First-principles data

[r²SCAN] monoclinic Sr3Ag2In9 in C2/m, neutral interstitial hydrogen atom, periodic cell with 28 atoms: electronic density of states near the Fermi level (within about 0.4 eV) = 0.265 states/eV per atom
[r²SCAN] orthorhombic W4Mo3CrC8 in Amm2: electronic density of states near the Fermi level (within about 0.4 eV) = 0.199 states/eV per atom